First-principles data

Calculations on PdFeOTe (No. 129) (at 3 GPa) with DFT (r2SCAN) (remark: doubtful: this method may have relaxed the cell to another structure than the given one) yield a volume of 16.6 Å³ per atom.